First-principles data

Be15CoS16 (I-43m) / DFT-HSE06 / calculated band gap Eg: 3.3 eV
zinc-blende CdTe (F-43m), start: r²SCAN / GW (G0W0@r2SCAN) / calculated band gap Eg: 1.8 eV [experimental value: band gap = 1.44 eV (298 K)]
Sr2PaO4 (Pbam) / DFT-HSE06 / calculated band gap Eg: 1.2 eV
Cu3Co3Te2O12 (R-3) / r2SCAN+U / calculated band gap Eg: 1.2 eV
CaZn2F6 (P-31m) / r2SCAN+rVV10 / calculated band gap Eg: 5.4 eV
Cu16Cd8Sn7GeTe32 (I-42m) / DFT-HSE06 / calculated band gap Eg: 0.6 eV
Cu2BeGeSe4 (I-4) / DFT-HSE06 / calculated band gap Eg: 1.4 eV
Ti4ZnN2 (Cmcm) / DFT-r2SCAN / calculated band gap Eg: 0.0 eV
Ca7Mg24ZnO32 (Fmmm) / r2SCAN0 / calculated band gap Eg: 7.2 eV
Ba2ZnSi2O7 (C2/c) / DFT-HSE06 / calculated band gap Eg: 6.0 eV
GaAl2P3 (Cc) / DFT-HSE06 / calculated band gap Eg: 2.3 eV
pseudowollastonite-type barium germanate (C2/c) / DFT-HSE06 / calculated band gap Eg: 5.4 eV